First-principles data

Formula  Space group  System  Functional  Remark  Net spin on all the Mg atoms [electrons]  Net spin on all the O atoms [electrons]  Net spin on all the S atoms [electrons]
MgO  Fm-3m  S on O's site, charge +3, spin 1/2, about C1 symmetry  PBEsol on HSE06 geometries  this charge is never the stable one  0.03  0.65  0.32